With PET-OMAD-S (machine-learned potential), we obtain for Sc4In3N7 (R-3m) (R-3m site ordering, fraction of unlike pairs = 14%) (remark: without LO-TO splitting) a highest zone-center phonon frequency of 636 cm⁻¹.